Within r²SCAN on HSE06 geometries, the oxygen–oxygen complex (O_i–O_i) in baddeleyite (zirconium dioxide) (charge +1, spin 1/2, about C1 symmetry, nucleus: O with 1 O at 1.36 Å and 3 Zr at 2.20 to 2.39 Å, 1.36 Å from the atom with the most spin) (remark: in a test radical the isotropic part was over 25% off the all-electron value) is found to have an a_iso(¹⁷O) of -24.9 MHz and a uniaxial hyperfine constant b of the oxygen-17 nucleus (A∥ = a + 2b) of -31.1 MHz. Cu on Si's site in α-quartz SiO2 in P3221 (charge -2, spin 1/2, about C2 symmetry, nucleus: O with 1 Si at 1.56 Å and 1 Cu at 1.92 Å, 1.92 Å from the atom with the most spin, mean of 2 alike) was studied in DD-PBE0 on HSE06 geometries, where its a_iso(¹⁷O) equals -25.2 MHz, its uniaxial hyperfine constant b of the oxygen-17 nucleus (A∥ = a + 2b) equals -5.16 MHz, its electric quadrupole interaction constant eQV_zz/h of O-17 equals -3.28 MHz and its spin density integrated over the atom's Voronoi cell equals 0.024 electrons. A hydrogen interstitial (H_i) in polar orthorhombic hafnia in Pca2_1 (charge 0, spin 1/2, about C1 symmetry, nucleus: O with 1 H at 1.05 Å and 3 Hf at 2.12 to 2.32 Å, 1.05 Å from the atom with the most spin) was studied in r²SCAN on HSE06 geometries (remark: this charge is never the stable one; the electron may be partly the host's own; in a test radical the isotropic part was over 25% off the all-electron value), where its a_iso(¹⁷O) equals -116 MHz and its uniaxial hyperfine constant b of the oxygen-17 nucleus (A∥ = a + 2b) equals -16.9 MHz. A vacant germanium site (Va_Ge) in alpha-quartz germania (charge -3, spin 1/2, about C1 symmetry, nucleus: O with 2 Ge at 1.74 to 1.91 Å, part of the defect, 3.72 Å from the atom with the most spin) was studied in PBEsol on HSE06 geometries (remark: this charge is never the stable one; another electronic state than HSE06's), where its a_iso(¹⁷O) equals -1.39 MHz, its uniaxial hyperfine constant b of the oxygen-17 nucleus (A∥ = a + 2b) equals -7.26 MHz, its electric quadrupole interaction constant eQV_zz/h of O-17 equals -5.39 MHz and its spin density integrated over the atom's Voronoi cell equals 0.047 electrons. Within DD-PBE0 on HSE06 geometries, zinc incorporated on the aluminum sublattice (Zn_Al) in α-aluminum oxide (charge 0, spin 1/2, about C1 symmetry, nucleus: O with 3 Al at 1.85 to 1.94 Å and 1 Zn at 2.11 Å, 2.6 Å from the atom with the most spin) is found to have an a_iso(¹⁷O) of -13.3 MHz, a uniaxial hyperfine constant b of the oxygen-17 nucleus (A∥ = a + 2b) of -15.4 MHz, an electric quadrupole interaction constant eQV_zz/h of O-17 of 2.89 MHz and a spin density integrated over the atom's Voronoi cell of 0.087 electrons. The fluorine–lithium complex (F_O–Li_Zn) in monoclinic InGaZnO4 (IGZO) in P2/m (Ga and Zn ordered in rows, charge +1, spin 1/2, on the O site with 3 In and 1 Zn at a mean 2.12 Å, about Cs symmetry, nucleus: O with 2 Ga at 1.91 to 2.09 Å and 2 Zn at 1.98 to 2.02 Å, 2.69 Å from the atom with the most spin, mean of 2 alike) was studied in PBEsol on HSE06 geometries, where its a_iso(¹⁷O) equals -0.11 MHz, its uniaxial hyperfine constant b of the oxygen-17 nucleus (A∥ = a + 2b) equals -5.97 MHz, its electric quadrupole interaction constant eQV_zz/h of O-17 equals -2.01 MHz and its spin density integrated over the atom's Voronoi cell equals 0.034 electrons. Copper incorporated on the hafnium sublattice (Cu_Hf) in monoclinic HfZrO4 (HZO) in Pc (polar orthorhombic phase, Hf and Zr in alternate (001) planes, charge -1, spin 1, about C1 symmetry, nucleus: O with 1 Cu at 2.01 Å, 1 Hf at 2.04 Å and 1 Zr at 2.16 Å, 2.01 Å from the atom with the most spin, mean of 2 alike) was studied in hybrid DFT (HSE06), where its a_iso(¹⁷O) equals -27.9 MHz, its uniaxial hyperfine constant b of the oxygen-17 nucleus (A∥ = a + 2b) equals -13.3 MHz, its electric quadrupole interaction constant eQV_zz/h of O-17 equals -4.63 MHz, its η_EFG equals 0.60, its spin density integrated over the atom's Voronoi cell equals 0.163 electrons and its s-projected spin magnetization within the atom's PAW sphere equals 0.008 electrons.